Simulation summary

When the band of the antisymmetric deformation of CH3 bonded to Si (6 modes per cell) at the reacting site before the step O-SiMe3* + Sn(NMe2)4 → O-Sn(NMe2)3* + SiMe3(NMe2) (earlier: SiMe3(NMe2) binds at O-H and loses NMe2 as HNMe2) on OH-terminated α-cristobalite SiO2(101) with 4.9 single Si-OH groups per nm² (1.6 nm² cell) is calculated with PBEsol (remark: not checked against measurements; rough, from few k-points), the IIR per cell (in-plane, x + y) is 6.3 km/mol.
When the band of the antisymmetric N-H stretch of NH2 bonded to Si (the lower in wavenumber of 2 such; one mode per cell) at the reacting site before the step N-H* + HfCl4 → N-HfCl3* + HCl on amorphous Si3N4 with 4.3 NH2 and 4.3 NH per nm² (1.2 nm² cell) is calculated with PBEsol (remark: not checked against measurements; one small patch, and a learned potential made the glass; rough, from few k-points), the IIR per cell (in-plane, x + y) is 12 km/mol.
When the band of the Si-Cl stretch of Cl bonded to Si (one mode per cell) at the reacting site before the step HfCl3* → HfCl2* + Cl* (earlier: HfCl4 dissociates at its bond to Cl) on clean (100) face of silicon with p(2×2)-ordered buckled dimers (1.2 nm² cell) is calculated with PBEsol (remark: not checked against measurements; rough, from few k-points), the IIR per cell (in-plane, x + y) is 37 km/mol.
When the band of the umbrella of CH3 bonded to three Mo (mixed with the antisymmetric deformation of CH3 bonded to three Mo; one mode per cell) at the reacting site after the step InMe3 → InMe2* + Me* on clean Mo(110) surface (1.1 nm² cell) is calculated with rev-vdW-DF2 (remark: not checked against measurements; the product may have lower forms), the IR intensity per cell with the field normal to the surface is 8.0 km/mol.
We ran PBEsol on the band of the in-plane vibration of H bonded to three Ru (the higher in wavenumber of 2 such; 2 modes per cell) at the reacting site after the step H2 → H* + H* (H2 dissociates at a bond to H) on Ru(0001) covered by a quarter monolayer of hcp-hollow O in a (2×2) structure (1.0 nm² cell) (remark: not checked against measurements; the product may have lower forms) and found that its IR intensity per cell with the field normal to the surface is 0.0 km/mol.